When monoclinic Na2CuF4 [P2_1/c] (+0.75% biaxial strain in the (100) plane) is calculated with DFT-PBEsol, the distance from fluorine to the furthest atom in its first coordination sphere is 1.926 Å and the perpendicular strain ε_⊥ along the (100) normal is -0.617 %.
We ran DFT-PBEsol on monoclinic LiAgF2 [Cm] (-1.6% uniaxial strain along [100]) and found that its distance from fluorine to the furthest atom in its first coordination sphere is 2.064 Å and its average transverse strain is 0.728 %.
We ran r²SCAN+D3(BJ) on alpha-AgF2 [Pbca] (-1% uniaxial strain along [100]) and found that its distance from fluorine to the furthest atom in its first coordination sphere is 2.092 Å and its average transverse strain is 0.439 %.
When orthorhombic MnCoF4 [Cmmm] (-1.6% uniaxial strain along [100]) is calculated with DFT-PBEsol, the distance from fluorine to the furthest atom in its first coordination sphere is 2.094 Å and the average transverse strain is 0.388 %.
When BiF3 [Pnma] (-1.5% biaxial strain in the (001) plane) is calculated with DFT-PBE, the distance from fluorine to the furthest atom in its first coordination sphere is 3.040 Å and the perpendicular strain ε_⊥ along the (001) normal is 2.487 %.
We ran DFT-PBE on monoclinic LiCoF4 [P2_1/c] (-1% uniaxial strain along [010]) and found that its distance from fluorine to the furthest atom in its first coordination sphere is 2.036 Å and its average transverse strain is 0.337 %.
When NaCoZr2F11 [C2/m] (-1% uniaxial strain along [010]) is calculated with DFT-PBEsol, the distance from fluorine to the furthest atom in its first coordination sphere is 2.505 Å and the average transverse strain is 0.160 %.
We ran rev-vdW-DF2 on orthorhombic GeF2 [P2_12_12_1] (-1.5% biaxial strain in the (100) plane) and found that its distance from fluorine to the furthest atom in its first coordination sphere is 1.921 Å and its perpendicular strain ε_⊥ along the (100) normal is 2.956 %.
When triclinic CuHfF6 [P-1] is calculated with DFT-PBEsol, the distance from fluorine to the furthest atom in its first coordination sphere is 2.002 Å.
We ran DFT-r2SCAN on orthorhombic K2TeOF4 [Cmcm] and found that its distance from fluorine to the furthest atom in its first coordination sphere is 2.072 Å.
When HfNF [P-1] (+2% biaxial strain in the (001) plane) is calculated with DFT-PBE, the distance from fluorine to the furthest atom in its first coordination sphere is 2.465 Å and the perpendicular strain ε_⊥ along the (001) normal is -1.348 %.
When CsRbBi2F8 [P2/m] (-0.5% biaxial strain in the (010) plane) is calculated with DFT-PBEsol, the distance from fluorine to the furthest atom in its first coordination sphere is 2.577 Å and the perpendicular strain ε_⊥ along the (010) normal is 0.453 %.
When orthorhombic CsCdF2I [Pmmm] (-0.5% biaxial strain in the (001) plane) is calculated with DFT-PBE, the distance from fluorine to the furthest atom in its first coordination sphere is 2.301 Å and the perpendicular strain ε_⊥ along the (001) normal is 0.446 %.